Calculations on Pb₂ZrHfO₆ (R3m) (under uniaxial strain of +1.6% in the [0001] direction) with WC yield a hole mass (harmonic mean over directions) of 0.931 m_e.
With LDA, we obtain for CuYCl₄ (P2/m) (remark: doubtful) a hole mass (harmonic mean over directions) of 2.605 m_e.
With r2SCAN, we obtain for CsLaSb2O7 (P4/mmm) (remark: doubtful) a hole mass (harmonic mean over directions) of 1.510 m_e.
With r2SCAN, we obtain for tetragonal SrBi₂Ta₂O₉ (at p = 6 GPa) a hole mass (harmonic mean over directions) of 1.499 m_e.
With r2SCAN, we obtain for cubic KGeI₃ a hole mass (harmonic mean over directions) of 0.046 m_e.
Calculations on ScGaO₃ (C2/m) with PBEsol (remark: doubtful) yield a hole mass (harmonic mean over directions) of 1.361 m_e.
With PBEsol, we obtain for Pb2ZrTiO6 (I4mm) (-1% biaxial strain in the (001) plane) a hole mass (harmonic mean over directions) of 0.484 m_e, an energy relative to the unstrained cell of 1.807 meV/atom and a mean in-plane stress, positive in tension of -2.053 GPa.
Calculations on Ga3LuO6 (Cm) with PBE+D3(BJ) (remark: doubtful) yield a hole mass (harmonic mean over directions) of 0.905 m_e.
Calculations on TiO₂ (P4₂/nmc) (at the lattice parameters of HfO₂) with PBEsol+U yield a hole mass (harmonic mean over directions) of 1.357 m_e. In experiments on unstrained TiO2 (anatase, I41/amd), the hole mass is 0.8 m_e.
With PBEsol, we obtain for LaScTa2O8 (Cm) (-1% uniaxial strain along [100]) (remark: doubtful) a hole mass (harmonic mean over directions) of 3.863 m_e.
With PBEsol, we obtain for NaAgLi2H8N4 (C2) (remark: doubtful) a hole mass (harmonic mean over directions) of 1.753 m_e.
Calculations on HfZrGe₂O₈ (Cm) with PBEsol (remark: doubtful) yield a hole mass (harmonic mean over directions) of 5.168 m_e.
With r2SCAN, we obtain for InAl3P2As2 (R3m) (at 4 GPa) a hole mass (harmonic mean over directions) of 0.465 m_e.
With PBEsol, we obtain for Sc₄C₂TeSe (R3m) a hole mass (harmonic mean over directions) of 0.611 m_e.
With PBEsol, we obtain for LuTaO₄ (Immm) a hole mass (harmonic mean over directions) of 0.951 m_e and an energy relative to the Cmmm order of -25.53 meV/atom.
With GLLB-SC, we obtain for Cs₂LiVS₄ (Fddd) a hole mass (harmonic mean over directions) of 2.585 m_e.
With PBEsol, we obtain for Al₈P₅As₃ (Pm) a hole mass (harmonic mean over directions) of 0.349 m_e.
Calculations on HfGeO4 (P-4m2) with PBE (remark: doubtful) yield a hole mass (harmonic mean over directions) of 1.679 m_e.
With PBE, we obtain for Mg₅ZnO₆ (C2/m) a hole mass (harmonic mean over directions) of 1.692 m_e.
With PBEsol, we obtain for an isolated sheet of Ge₂SSe (-1% equibiaxial in-plane strain) a hole mass (harmonic mean over directions) of 0.140 m_e, an energy relative to the unstrained cell of 1.979 meV/atom and a mean in-plane stress, positive in tension of -0.755 N/m.
Calculations on perovskite YGaO3 (Pnma) with LDA yield a hole mass (harmonic mean over directions) of 1.107 m_e.
Calculations on SnSiO₄ (C2) (+3% uniaxial deformation along [001], cell otherwise fixed) with PBE (remark: doubtful) yield a hole mass (harmonic mean over directions) of 6.589 m_e.
Calculations on CsNaI₂ (P3̄m1) with r2SCAN yield a hole mass (harmonic mean over directions) of 1.048 m_e.
Calculations on an isolated sheet of ZrSSe (+1.6% equibiaxial in-plane strain) with WC yield a hole mass (harmonic mean over directions) of 0.201 m_e, an energy relative to the unstrained cell of 4.713 meV/atom and a mean in-plane stress, positive in tension of 1.325 N/m.
With vdW-DF-C09, we obtain for KLaSiS₄ (P2₁/m) (under biaxial strain of +2.4% in the (001) plane) (remark: doubtful) a hole mass (harmonic mean over directions) of 0.691 m_e.
With PBE, we obtain for an isolated sheet of Sb₂SeTe₂ (+1.5% equibiaxial in-plane strain) a hole mass (harmonic mean over directions) of 0.522 m_e.
Calculations on Ca2TiPbO6 (P4/mmm) with PBE (remark: doubtful: the gap is so narrow that the bands may be inverted) yield a hole mass (harmonic mean over directions) of 0.536 m_e.
With GLLB-SC, we obtain for SiO₂ (P6₂22) (remark: doubtful) a hole mass (harmonic mean over directions) of 3.786 m_e.
Calculations on Ba4GaTaO8 (C2/m) (+3.6% uniaxial strain along [100]) with RPBE (remark: doubtful) yield a hole mass (harmonic mean over directions) of 4.267 m_e.
Calculations on TaVNb2O10 (Cm) with r2SCAN yield a hole mass (harmonic mean over directions) of 2.771 m_e.
Calculations on Ba2LaNbO6 (C2/m) (-1.5% biaxial strain in the (010) plane) with r2SCAN (remark: doubtful) yield a hole mass (harmonic mean over directions) of 1.492 m_e.
With WC, we obtain for NaBiSeTe (R3m) (remark: doubtful) a hole mass (harmonic mean over directions) of 0.687 m_e.